Sc-for-Zr substitution at the (010)-plane 180° ferroelectric domain wall in o-phase (Pca2_1) ZrO2, with the tetragonal pattern reversed and the polar layers in register, which is locally Pbca, charge -1, defect at (0, 0, 0) of the non-polar parent's cell, one defect per 54 Å² of wall, wall moving with oxygen crossing the cation plane | LDA on r2SCAN+rVV10 geometries (remark: not checked against measurements; uncorrected for its images' field, which can attract the wall) | barrier to the wall stepping through the defect in the more favorable direction: 0.722 eV | barrier to the wall stepping through the defect in the less favourable direction: 0.723 eV | maximum cumulative energy rise as the domain wall passes the defect, easier direction: 0.722 eV | E_a for domain-wall motion past the defect (overall, hard direction): 0.723 eV